We ran r2SCAN on CuPd3Y2Si4 in P-4m2 and found that its imaginary part of the dielectric constant due to interband transitions at 3 eV is 9.0 and its imaginary part of the dielectric constant due to interband transitions at 5 eV is 7.4.
When Al4AuPt3Sr2 in P-4m2 is calculated with r2SCAN, the imaginary part of the dielectric constant due to interband transitions at 3 eV is 4.6 and the imaginary part of the dielectric constant due to interband transitions at 5 eV is 4.6.